Computed values

Crystal & Space group & Method & Shear modulus [GPa] & Young's modulus [GPa] \\
\hline
trigonal zirconium tantalum beryllium boride (Zr2TaBeB5) & P3m1 & r²SCAN & 230 & 525 \\
D4 AgSbTe2 & - & r²SCAN & 20 & 54 \\